Calculated properties

HISS gives a Si dangling bond (backed by two Si and one O) near the interface of HfSiO4 on Si(001) (0.6 Å into the Si from interface 2, the lower (001) face of Si against HfSiO4, total charge 0, reaction: Si-F + H2O → Si-OH + HF) (remark: one path at one site in one model; not checked against measurements) an energy of the initial state relative to the neutral passivated site alone and H2O in the gas of -0.64 eV, an energy of the transition state relative to the neutral passivated site alone and H2O in the gas of 1.46 eV and an energy of the final state relative to the neutral passivated site alone and H2O in the gas of 0.37 eV.
RPBE predicts that Si dangling bond back-bonded to two N and one O near the Si4O5N2/Si(001) interface (1.9 Å into the amorphous Si4O5N2 from interface 1, total charge 0, reaction: Si-F + H2O → Si-OH + HF) (remark: one path at one site in one model; not checked against measurements) has an energy of the initial state relative to the neutral passivated site alone and H2O in the gas of -0.01 eV, an energy of the transition state relative to the neutral passivated site alone and H2O in the gas of 2.08 eV and an energy of the final state relative to the neutral passivated site alone and H2O in the gas of 0.25 eV.
RPBE predicts that Ge DB with Ge_2O backbonding near the GeO2/Ge(001) interface (0.9 Å into the Ge from interface 1, total charge 0, reaction: Ge-F + H2O → Ge-OH + HF) (remark: one path at one site in one model; not checked against measurements) has an energy of the initial state relative to the neutral passivated site alone and H2O in the gas of 0.52 eV, an energy of the transition state relative to the neutral passivated site alone and H2O in the gas of 1.25 eV and an energy of the final state relative to the neutral passivated site alone and H2O in the gas of 0.53 eV.
r²SCAN+rVV10 predicts that Si DB with Si_2O backbonding near the HfO2/Si(001) interface (0.4 Å into the Si from interface 1, the upper (001) face of Si against HfO2, total charge 0, reaction: Si-F + H2O → Si-OH + HF) (remark: one path at one site in one model; an end point may not be fully relaxed; not checked against measurements) has an energy of the initial state relative to the neutral passivated site alone and H2O in the gas of -0.28 eV and an energy of the final state relative to the neutral passivated site alone and H2O in the gas of 0.35 eV.
r2SCAN meta-GGA gives Si DB with Si_2O backbonding near the Al2O3/Si(001) interface (0.6 Å into the Si from interface 2, the lower (001) face of Si against Al2O3, total charge 0, reaction: Si-F + H2O → Si-OH + HF) (remark: one path at one site in one model; an end point may not be fully relaxed; not checked against measurements) an energy of the initial state relative to the neutral passivated site alone and H2O in the gas of -1.00 eV and an energy of the transition state relative to the neutral passivated site alone and H2O in the gas of 0.96 eV.